When Ba2SeF2 (space group No. 164) is calculated with r²SCANh, the E_f is -3.48 eV atom⁻¹. We ran r²SCAN+rVV10 on HgB2S4 (space group Ama2) and found that its E_f is -0.30 eV atom⁻¹. When NaLiMn2N2 (space group No. 99) is calculated with r²SCAN+rVV10, the E_f is -0.37 eV atom⁻¹. We ran r²SCAN+rVV10 on K3CuO2 (space group No. 72) and found that its E_f is -1.14 eV atom⁻¹.